First-principles data

MgAs2P2 in P21/c by r2SCAN → net magnetic moment 0.00 μB/atom
KICl$_4$ in I4/mcm by HSE06 → calculated band gap 3.43 eV
NbSe$_4$ in Pccm by r2SCAN → width of the clear window above the lowest plasmon 1.05 eV, width of the hyperbolic range of photon energy 0.81 eV, chroma C* 8, lightness L* 57, redness a* -7, yellowness b* 3
CrNaCs$_2$Cl$_6$ in Fm-3m by r2SCAN+rVV10 → density 3.46 g/cm³, energy above competing phases -16 meV/atom, cohesive energy 3.52 eV/atom
Ca3Ta4O12F2 in R-3m by HSE06 → calculated least direct gap 5.40 eV, calculated band gap with spin-orbit coupling 5.03 eV, density 6.30 g/cm³, energy above competing phases 19 meV/atom
CaNH in P4/nmm by rev-vdW-DF2 → calculated band gap 2.00 eV
AlSrSiH in P3m1 by DD-r2SCANH with spin-orbit coupling → excess of the least direct gap over the band gap by DD-r2SCANH 0.63 eV
Bi(C$_2$O$_4$)(OH) in Pnma by HSE06 → calculated band gap 4.36 eV